DFT results

HSEsol run on YIrZn (space group Cmcm), (100) surface plane, 4.1 Å thick finished: DOS within ~0.2 eV of EF = 0.336 states/eV per atom